Simulation summary

Mg$_{5}$Ti$_{3}$ (I4/mmm) / GGA-PBEsol / compression modulus 63 GPa
GaAl$_{5}$SbAs$_{5}$ (P3m1), (0001) in-plane biaxial strain of -3% / SevenNet-0 (machine-learned potential) / volume per atom 23.6 A^3/atom
Rb$_{4}$Au$_{4}$SeS$_{3}$ (Imm2) / GGA-PBEsol / volume per atom 30.0 A^3/atom
MgHf$_{2}$Sn (P4/mmm) / HSE12s / volume per atom 21.0 A^3/atom
RbKNaP (P63mc) / rSCAN / harmonic average of the effective mass of holes over crystal directions 1.100 mₑ
Nb$_{2}$VAu$_{9}$ (P$\bar{3}$m1) / HSE06 hybrid DFT / computed energy band gap 0.00 eV
Mo$_{2}$WRuCN (C2) / optB88-vdW / density of states N(E) averaged over approximately E$_{F}$ ± 0.4 eV 0.667 states/eV per atom
YRu$_{2}$GeSi (I4mm), (001) in-plane biaxial strain of +2% / HSE06 hybrid DFT / volume per atom 17.3 A^3/atom